Crystal, Space group, System, Theory, Remark, Result
intralayer W interstitial in free-standing monolayer WSi2N4, -, -, r2SCAN+rVV10, the same atoms are lower as another defect; such values missed their lab check, transition level ε(+/0) measured from the VBM 0.32 eV; transition level ε(+/0) measured down from the CBM 1.92 eV; defect level ε(+1/0) with respect to the vacuum level -4.90 eV; transition level ε(0/-) measured from the VBM 1.94 eV; transition level ε(0/-) measured down from the CBM 0.30 eV; defect level ε(0/-1) with respect to the vacuum level -3.28 eV
4H-SiC, -, "complex of a beryllium substitutional on silicon and a vanadium substitutional on silicon, in its lowest form at each charge", HSE06 hybrid DFT, not checked against measurements, "transition level ε(-/2-) measured from the VBM 1.98 eV; pressure coefficient of the energy separation from the VBM up to the (-1/-2) level 13 meV/GPa; pressure coefficient of the (-1/-2) transition level relative to the conduction band, as depth below the CBM -11 meV/GPa"
m-HfO2, -, "scandium–vacancy defect pair (Sc_Hf–V_O), on the O site with 3 Hf neighbours at a mean 2.08 Å, net spin 0 μB at charge +1 and 1 μB at charge 0, in a metastable form at charge 0", DD-r2SCAN, -, transition level ε(+/0) measured from the VBM 4.51 eV; transition level ε(+/0) measured down from the CBM 2.07 eV
α-Al2O3, R-3c, "Hg on Al's site, net spin 0 μB at charge -1 and 1 μB at charge -2", HISS, this method missed its lab check, transition level ε(-/2-) measured from the VBM 8.20 eV; transition level ε(-/2-) measured down from the CBM 1.25 eV
diamond cubic Si, -, "platinum–lithium defect pair (Pt_Si–Li_i), in its lowest form at each charge", HSE06 hybrid DFT, the spin is unsure, "transition level ε(0/-) measured from the VBM 0.92 eV; pressure coefficient of the energy separation from the VBM up to the (0/-1) level 3 meV/GPa; pressure coefficient of the (0/-1) transition level relative to the conduction band, as depth below the CBM -21 meV/GPa"
HfZrO4, P21, "Mn on Hf's site, an ordered alloy", DD-RSH-CAM, less sure for a partly filled d or f shell; this method missed its lab check, transition level ε(-/2-) measured from the VBM 2.86 eV; transition level ε(-/2-) measured down from the CBM 3.86 eV
monoclinic As2Se3, #12, aluminum in an interstitial position, HSE06 + a hydrogenic model with r2SCAN's band mass, a lower state may be missing; this method missed its lab check, transition level ε(+/0) measured from the VBM 1.02 eV; transition level ε(+/0) measured down from the CBM 0.00 eV
cubic C, #227, "oxygen-vacancy complex (O_C–V_C), in its lowest form at each charge", HSE06 hybrid DFT, -, "transition level ε(+/0) measured from the VBM 1.73 eV; pressure coefficient of the energy separation from the VBM up to the (+1/0) level -2 meV/GPa; pressure coefficient of the (+1/0) transition level relative to the conduction band, as depth below the CBM 7 meV/GPa"
an extra W atom in organosilicate glass (SiCOH) with one methyl group to three Si, -, mean over cells' lowest sites, HSE06 on r2SCAN geometries, not checked against measurements; the glass is a bond-switching model, transition level ε(2+/+) measured from the VBM 2.47 eV; transition level ε(+/0) measured from the VBM 3.34 eV
β-Ga2O3, -, "titanium–hydrogen defect pair (Ti_Ga–H_i), on the Ga site with 6 O neighbours at a mean 2.00 Å, net spin 0 μB at charge +2 and 1 μB at charge +1, in a metastable form at charge +1", HISS, the pair isn't bound at some charges; this method missed its lab check, transition level ε(2+/+) measured from the VBM 3.41 eV; transition level ε(2+/+) measured down from the CBM 1.99 eV
alpha-quartz SiO2, #154, "carbon–carbon defect pair (C_O–C_Si), in its lowest form at each charge", HSE06 hybrid DFT, not checked against measurements, "transition level ε(2+/+) measured from the VBM 1.83 eV; pressure coefficient of the energy separation from the VBM up to the (+2/+1) level 30 meV/GPa; pressure coefficient of the (+2/+1) transition level relative to the conduction band, as depth below the CBM 75 meV/GPa"
cubic SrTiO3, Pm-3m, Er on Ti's site, DD-RSH-CAM, "set by a bond between the host's own atoms, which hardly bind the guest; this method missed its lab check; 4f levels left out", transition level ε(+/-) measured from the VBM 1.11 eV; transition level ε(+/-) measured down from the CBM 3.16 eV
alpha-GaN, -, "phosphorus–gallium defect pair (P_N–Ga_i), net spin 1 μB at charge +2 and 0 μB at charge +1", DD-r2SCAN, one charge is never the lowest (negative U), transition level ε(2+/+) measured from the VBM 2.10 eV; transition level ε(2+/+) measured down from the CBM 1.59 eV
normal spinel MgAl2O4, -, silver substitutional on magnesium, r2SCAN with HSE06 band edges, less sure for a partly filled d or f shell; the host's gap may be too narrow; this method missed its lab check, transition level ε(2+/+) measured from the VBM 0.85 eV; transition level ε(2+/+) measured down from the CBM 6.34 eV; transition level ε(+/0) measured from the VBM 1.66 eV; transition level ε(+/0) measured down from the CBM 5.53 eV; transition level ε(0/-) measured from the VBM 2.91 eV; transition level ε(0/-) measured down from the CBM 4.27 eV
Zn2SnO4, P4122, "Ti on Zn's site, on the 4a site with 6 O neighbours at a mean 2.13 Å", DD-RSH-CAM, less sure for a partly filled d or f shell; the host's gap may be too wide; this method missed its lab check, transition level ε(2+/+) measured from the VBM 3.57 eV; transition level ε(2+/+) measured down from the CBM 1.21 eV
triclinic ordered GeSe0.25S0.75, #2, "iridium substitutional on germanium, an ordered alloy, on the 2i site with 2 S + 1 Se neighbours at a mean 2.48 Å", HSE06 hybrid DFT, "spin-orbit coupling matters here, and is left out; less sure for a partly filled d or f shell; a charge may not be stable", transition level ε(2-/3-) measured from the VBM 1.27 eV; transition level ε(2-/3-) measured down from the CBM 0.37 eV
monoclinic ordered Sc0.125Al0.875N, #8, "iridium substitutional on aluminum, an ordered alloy, on the 2a site with 4 N neighbours at a mean 1.91 Å", G₀W₀@r2SCAN + r2SCAN relaxation energies, "spin-orbit coupling matters here, and is left out; less sure for a partly filled d or f shell; a charge may not be stable; an unsure finite-size correction; the carriers may be the host's own; the host's gap may be too narrow; not converged with the cell's size; not checked against measurements", transition level ε(3+/2+) measured from the VBM 0.09 eV
"interstitial Bi impurity in hydrogenated silicon nitride dielectric (amorphous SiN:H, [H] = 20 at.%)", -, mean over cells' lowest sites, HSE06 on r2SCAN geometries, not checked against measurements; the glass is a bond-switching model; the guest binds to a flaw of the glass in some cells, transition level ε(3+/2+) measured from the VBM 1.02 eV; transition level ε(2+/+) measured from the VBM 1.58 eV; transition level ε(+/0) measured from the VBM 2.18 eV; transition level ε(0/-) measured from the VBM 2.80 eV
Si on Se's site in free-standing monolayer 1T-HfSe2, -, -, r2SCAN+rVV10 + spin-orbit coupling, such values missed their lab check, transition level ε(-/2-) measured from the VBM 0.80 eV; transition level ε(-/2-) measured down from the CBM -0.02 eV; defect level ε(-1/-2) with respect to the vacuum level -4.92 eV
interstitial Sn in a-SiCN:H with 21 at.% H, -, mean over cells' lowest sites, r2SCAN+rVV10 on r2SCAN geometries, not checked against measurements; the glass is a bond-switching model; the guest binds to a flaw of the glass in some cells, transition level ε(2+/0) measured from the VBM 1.05 eV
tin interstitial in amorphous SiBCN with 8% hydrogen, -, mean over cells' lowest sites, PBEsol on r2SCAN geometries, "not checked against measurements; the glass is a bond-switching model; the guest binds to a flaw of the glass in some cells; this method may prefer other sites; a charge between them is left out, as it didn't stay on the guest", transition level ε(2+/0) measured from the VBM 0.40 eV
Nb substituting for Mo next to Cl substituting for S in free-standing single-layer 2H-MoS2, -, -, r2SCAN+rVV10, such values missed their lab check, transition level ε(0/-) measured from the VBM 2.03 eV; transition level ε(0/-) measured down from the CBM -0.26 eV; defect level ε(0/-1) with respect to the vacuum level -4.13 eV
wurtzite ZnO, -, "cobalt substitutional on zinc, net spin 4 μB at charge +1 and 3 μB at charge 0", HISS, this method missed its lab check, transition level ε(+/0) measured from the VBM 1.23 eV; transition level ε(+/0) measured down from the CBM 2.23 eV
monoclinic ZrO2, #14, "nitrogen–scandium defect pair (N_O–Sc_Zr), in its lowest form at each charge", r2SCAN meta-GGA, the pair may not be bound; its two charges lie on unlike sites or axes; not checked against measurements, "transition level ε(+/2-) measured from the VBM 1.39 eV; pressure coefficient of the energy separation from the VBM up to the (+1/-2) level 6 meV/GPa; pressure coefficient of the (+1/-2) transition level relative to the conduction band, as depth below the CBM -5 meV/GPa"